abstraction Al(CH3CH(CH3)O)(CH3)2 + CF3 → Al(CH3C(CH3)O)(CH3)2 + CHF3 in the gas phase by r2SCAN-D4//ωB97X-D3(BJ) -> reaction enthalpy at 298 K -57.6 kJ/mol
gas-phase conversion of Hf(CH3O)3I to Hf(CH3O)2I2 via protonolysis by HI with release of CH3OH by PBE0-D3(BJ)//ωB97X-D3(BJ) (remark: the same calculation in ωB97M-V missed its lab check on transition metals' reaction enthalpies) -> reaction enthalpy at 298 K -15.7 kJ/mol
gas-phase conversion of TiCl4 to Ti(CH3S)Cl3 via protonolysis by CH3SH with release of HCl by PBE0-D3(BJ)//ωB97X-D3(BJ) (remark: the same calculation in ωB97M-V missed its lab check on transition metals' reaction enthalpies) -> reaction enthalpy at 298 K 40.5 kJ/mol
the gas-phase protolysis TaBr4I + HI → TaBr3I2 + HBr by r2SCAN-D4//ωB97X-D3(BJ) (remark: the same calculation in ωB97M-V missed its lab check on transition metals' reaction enthalpies) -> reaction enthalpy at 298 K 12.7 kJ/mol
gas-phase conversion of Ru(NH2)2F3 to Ru(NH2)3F2 via protonolysis by NH3 with release of HF by CCSD(T)//ωB97X-D3(BJ) (remark: the same calculation in ωB97M-V missed its lab check on transition metals' reaction enthalpies) -> reaction enthalpy at 298 K -7.6 kJ/mol
gas-phase protolysis Ni(dmap)2 + CH3OH → Ni(CH3O)(dmap) + Hdmap, Hdmap: 1-dimethylamino-2-propanol, dmap: 1-dimethylamino-2-propoxide by PW6B95-D3(BJ)//ωB97X-D3(BJ) (remark: the same calculation in ωB97M-V missed its lab check on transition metals' reaction enthalpies) -> reaction enthalpy at 298 K 85.1 kJ/mol
gas-phase oxidative addition Ru(chd)(CO)2 + H2S → RuH(chd)(SH)(CO)2, chd: 1,3-cyclohexadiene by PW6B95-D3(BJ)//ωB97X-D3(BJ) (remark: the same calculation in ωB97M-V missed its lab check on transition metals' reaction enthalpies; a species has a lower, rearranged form; the path may end in a higher isomer of the product) -> reaction enthalpy at 298 K -67.6 kJ/mol
the gas-phase reaction Hf(MeCp)2(CH3)2 + SiF(OH)(OSiH3)2 → Hf(OSiF(OSiH3)2)(MeCp)2(CH3) + CH4, second reactant: a molecular model of a silanol beside a fluoride; surface modeled: silica by ωB97M-V//ωB97X-D3(BJ) (remark: not checked against measurements) -> reaction enthalpy at 298 K -217.0 kJ/mol, Gibbs energy of reaction at 100 °C and 1 bar -188.4 kJ/mol, Gibbs energy of reaction at 200 °C and 1 bar -179.7 kJ/mol, Gibbs energy of reaction at 300 °C and 1 bar -170.7 kJ/mol, Gibbs energy of reaction at 400 °C and 1 bar -161.4 kJ/mol
gas-phase reaction of Zr(N(CH3)2)4 with Si2H6 to form Zr(N(CH3)2)3(SiH3) and SiH3N(CH3)2 by PBE0-D3(BJ)//ωB97X-D3(BJ) (remark: not checked against measurements) -> reaction enthalpy at 298 K 32.9 kJ/mol
gas-phase conversion of RhHCl2 to RhH2Cl via protonolysis by H2 with release of HCl by PW6B95-D3(BJ)//ωB97X-D3(BJ) (remark: the same calculation in ωB97M-V missed its lab check on transition metals' reaction enthalpies) -> reaction enthalpy at 298 K 23.0 kJ/mol
gas-phase ligand exchange between RhHF5 and SiH4 to form RhH2F4 and SiH3F by PW6B95-D3(BJ)//ωB97X-D3(BJ) (remark: not checked against measurements; a species has a lower, rearranged form; a species is a high-lying quartet, not what would really form) -> reaction enthalpy at 298 K -190.3 kJ/mol
the gas-phase protolysis ZrF4 + CH3CH(CH3)OH → Zr(CH3CH(CH3)O)F3 + HF by ωB97M-V//ωB97X-D3(BJ) (remark: this method missed its lab check on transition metals' reaction enthalpies) -> reaction enthalpy at 298 K 26.5 kJ/mol, Gibbs energy of reaction at 100 °C and 1 bar 31.1 kJ/mol, Gibbs energy of reaction at 200 °C and 1 bar 33.3 kJ/mol, Gibbs energy of reaction at 300 °C and 1 bar 35.6 kJ/mol, Gibbs energy of reaction at 400 °C and 1 bar 37.9 kJ/mol
the gas-phase protolysis Al(N(CH3)2)3 + PH3 → Al(N(CH3)2)2(PH2) + HN(CH3)2 by r2SCAN-D4//ωB97X-D3(BJ) -> reaction enthalpy at 298 K 34.9 kJ/mol
oxidative addition reaction Cu(acac)(g) + CH3CH2I(g) → Cu(C2H5)(acac)I(g), acac: acetylacetonate by PBE0-D3(BJ)//ωB97X-D3(BJ) (remark: the same calculation in ωB97M-V missed its lab check on transition metals' reaction enthalpies) -> reaction enthalpy at 298 K -70.3 kJ/mol
the gas-phase protolysis GeCl3OCH3 + CH3OH → GeCl2(OCH3)2 + HCl by r2SCAN-D4//ωB97X-D3(BJ) -> reaction enthalpy at 298 K 17.7 kJ/mol
the gas-phase ligand exchange TaH3Cl2 + SiH4 → TaH4Cl + SiH3Cl by PW6B95-D3(BJ)//ωB97X-D3(BJ) (remark: not checked against measurements) -> reaction enthalpy at 298 K 123.5 kJ/mol
gas-phase protolysis MoH(CH3O)Cp2 + CH3OH → Mo(CH3O)2Cp2 + H2 by PBE0-D3(BJ)//ωB97X-D3(BJ) (remark: the same calculation in ωB97M-V missed its lab check on transition metals' reaction enthalpies) -> reaction enthalpy at 298 K 25.5 kJ/mol
gas-phase conversion of Ni(CH2CHCH2)2 to Ni(CH2CHCH2)(PH2) via protonolysis by PH3 with release of CH3CHCH2 by PBE0-D3(BJ)//ωB97X-D3(BJ) (remark: the same calculation in ωB97M-V missed its lab check on transition metals' reaction enthalpies) -> reaction enthalpy at 298 K 61.1 kJ/mol
silyl-transfer reaction MoO2I2 + SiHCl3 → MoO2(SiCl3)I + HI in the gas phase by CCSD(T)//ωB97X-D3(BJ) (remark: not checked against measurements; a species has a lower, rearranged form) -> reaction enthalpy at 298 K 122.7 kJ/mol
gas-phase conversion of SiHCl2NH2 to SiCl2(NH2)2 via protonolysis by NH3 with release of H2 by r2SCAN-D4//ωB97X-D3(BJ) -> reaction enthalpy at 298 K -72.3 kJ/mol
gas-phase ligand exchange between Al(C2H5)F2 and Zn(C2H5)2 to form Al(C2H5)2F and Zn(C2H5)F by CCSD(T)//ωB97X-D3(BJ) (remark: not checked against measurements) -> reaction enthalpy at 298 K 88.3 kJ/mol
gas-phase reaction MoOCl4 + Si(CH3)(OSiH3)3 → Mo(OSi(OSiH3)3)(CH3)Cl4, second reactant: a molecular model of a methyl; surface modeled: a low-k organosilicate by PBE0-D3(BJ)//ωB97X-D3(BJ) (remark: not checked against measurements; the new group bends back onto the metal, which a surface may not allow) -> reaction enthalpy at 298 K 11.8 kJ/mol
gas-phase conversion of W(CH3)5(NH2) to W(CH3)4(NH2)2 via protonolysis by NH3 with release of CH4 by PBE0-D3(BJ)//ωB97X-D3(BJ) (remark: the same calculation in ωB97M-V missed its lab check on transition metals' reaction enthalpies) -> reaction enthalpy at 298 K -95.0 kJ/mol
gas-phase ligand exchange between Sn(C2H5)(CH3)3 and Zn(C2H5)2 to form Sn(C2H5)2(CH3)2 and Zn(C2H5)(CH3) by ωB97M-V//ωB97X-D3(BJ) (remark: not checked against measurements) -> reaction enthalpy at 298 K -9.4 kJ/mol, Gibbs energy of reaction at 100 °C and 1 bar -7.9 kJ/mol, Gibbs energy of reaction at 200 °C and 1 bar -7.3 kJ/mol, Gibbs energy of reaction at 300 °C and 1 bar -6.8 kJ/mol, Gibbs energy of reaction at 400 °C and 1 bar -6.2 kJ/mol
gas-phase conversion of SiCl4 to PH2SiCl3 via protonolysis by PH3 with release of HCl by PBE0-D3(BJ)//ωB97X-D3(BJ) -> reaction enthalpy at 298 K 56.9 kJ/mol
gas-phase conversion of SiFI3 to SiI4 via protonolysis by HI with release of HF by PW6B95-D3(BJ)//ωB97X-D3(BJ) -> reaction enthalpy at 298 K 53.1 kJ/mol
gas-phase conversion of the N,N'-dimethylacetamidinate complex Rh(Me-amd)(CO) to RhH(Me-amd)(GeH3)(CO) by oxidative addition of GeH4, Me-amd: N,N'-dimethylacetamidinate by r2SCAN-D4//ωB97X-D3(BJ) (remark: the same calculation in ωB97M-V missed its lab check on transition metals' reaction enthalpies) -> reaction enthalpy at 298 K -172.3 kJ/mol
gas-phase ligand exchange VOCl3 + Al(N(CH3)2)3 → VO(N(CH3)2)Cl2 + Al(N(CH3)2)2Cl by PW6B95-D3(BJ)//ωB97X-D3(BJ) (remark: not checked against measurements) -> reaction enthalpy at 298 K -100.0 kJ/mol
gas-phase abstraction Ru(cod)(CO)3 + O → Ru(cyclo[CH2CH2CHCHCH2CHCHCH])(CO)3 + OH, cod: 1,5-cyclooctadiene by PBE0-D3(BJ)//ωB97X-D3(BJ) (remark: the same calculation in ωB97M-V missed its lab check on transition metals' reaction enthalpies) -> reaction enthalpy at 298 K -79.8 kJ/mol
SiH2I2 + NH2 → SiHI2 + NH3 (abstraction, gas phase) by r2SCAN-D4//ωB97X-D3(BJ) -> reaction enthalpy at 298 K -85.6 kJ/mol
gas-phase reaction Ru(C2H5)Cp(CO)2 + Si(CH3)(OSiH3)3 → Ru(C2H5)(CH3)(CO)2 + Si(OSiH3)3(cyclo[CHCHCHCHCH]), second reactant: a molecular model of a methyl; surface modeled: a low-k organosilicate by ωB97M-V//ωB97X-D3(BJ) (ωB97X-V for some structures) (remark: not checked against measurements) -> reaction enthalpy at 298 K 239.0 kJ/mol, Gibbs energy of reaction at 100 °C and 1 bar 233.2 kJ/mol, Gibbs energy of reaction at 200 °C and 1 bar 231.5 kJ/mol, Gibbs energy of reaction at 300 °C and 1 bar 229.7 kJ/mol, Gibbs energy of reaction at 400 °C and 1 bar 227.9 kJ/mol
gas-phase conversion of BCl3 to BCl2NHC(CH3)3 via protonolysis by (CH3)3CNH2 with release of HCl by CCSD(T)//ωB97X-D3(BJ) -> reaction enthalpy at 298 K -58.1 kJ/mol